Simulation summary

When the (110) facet of Hf1 Mn2 Nb1 (P4/mmm) (6.5 Å slab) is calculated with LDA, the density of electronic states g(E) within roughly 0.2 eV on either side of the Fermi level is 1.224 states/eV per atom, the spin polarization near EF is -37.71 % and the largest single-site spin moment (m_max) is 1.539 μ_B.
When a (100) thin film of Pd1 Ta8 (about 10 Å thick, with vanadium in place of the outermost tantalum) is calculated with PBEsol, the density of electronic states g(E) within roughly 0.2 eV on either side of the Fermi level is 1.295 states/eV per atom, the spin polarization near EF is 36.89 % and the largest single-site spin moment (m_max) is 1.876 μ_B.
When the (010) facet of Ag5 Al1 (Cmmm) (6.0 Å slab) is calculated with SOGGA, the density of electronic states g(E) within roughly 0.2 eV on either side of the Fermi level is 0.367 states/eV per atom.
When the (001) facet of Ag1 F4 Pd1 (P2_1/c) (5.6 Å slab) is calculated with WC (remark: doubtful: a missing or small moment may come from starting with too little spin, or none), the density of electronic states g(E) within roughly 0.2 eV on either side of the Fermi level is 1.048 states/eV per atom.
We ran HISS on the (100) surface of La5NS4 (R-3m) (13.6 Å film) and found that its density of electronic states g(E) within roughly 0.2 eV on either side of the Fermi level is 0.359 states/eV per atom.
When the (10-10) surface of NbMo6 (R-3) (10.2 Å film) is calculated with PBEsol, the density of electronic states g(E) within roughly 0.2 eV on either side of the Fermi level is 0.776 states/eV per atom.
We ran LDA on the (10-10) facet of Mg1 Sn5 (P-62m) (19.7 Å slab) and found that its density of electronic states g(E) within roughly 0.2 eV on either side of the Fermi level is 0.520 states/eV per atom.
We ran PBEsol+SOC on Al3 Fe2 Mn1 (P4/mmm) and found that its density of electronic states g(E) within roughly 0.2 eV on either side of the Fermi level is 0.953 states/eV per atom, its largest single-site spin moment (m_max) is 2.147 μ_B and its largest absolute orbital contribution to an atom's magnetic moment is 0.035 μ_B.
When a free-standing 2D crystal of Mo1 Se3 Sn1 Te1 (Pm) (1 layer thick) is calculated with LDA, the density of electronic states g(E) within roughly 0.2 eV on either side of the Fermi level is 0.429 states/eV per atom.
We ran WC on Sc2W2C3 (C2/m) and found that its density of electronic states g(E) within roughly 0.2 eV on either side of the Fermi level is 0.333 states/eV per atom.
When the (100) facet of Al1 Si1 Sr1 Zn2 (I4mm) (8.5 Å slab) is calculated with HSE12s, the density of electronic states g(E) within roughly 0.2 eV on either side of the Fermi level is 0.358 states/eV per atom.
We ran r2SCAN on the (010) facet of Al3 Cu1 Ru2 (Cmmm) (18.7 Å slab) and found that its density of electronic states g(E) within roughly 0.2 eV on either side of the Fermi level is 0.333 states/eV per atom.
We ran r2SCAN on the (110) facet of In1 Pd4 Y5 (P4/mmm) (9.9 Å slab) (remark: doubtful) and found that its density of electronic states g(E) within roughly 0.2 eV on either side of the Fermi level is 0.671 states/eV per atom.
When a (110) film of ScAuAg (about 7 Å thick, with Pd for the outermost Ag) is calculated with AM05 (remark: doubtful), the density of electronic states g(E) within roughly 0.2 eV on either side of the Fermi level is 0.567 states/eV per atom.
We ran r2SCAN on the (100) surface of MgLa2Co2 (P4/mbm) (10.9 Å film) and found that its density of electronic states g(E) within roughly 0.2 eV on either side of the Fermi level is 0.713 states/eV per atom.
When the (110) facet of Al3 Pt2 Rh1 (P4/mmm) (8.2 Å slab) is calculated with r2SCAN, the density of electronic states g(E) within roughly 0.2 eV on either side of the Fermi level is 0.339 states/eV per atom.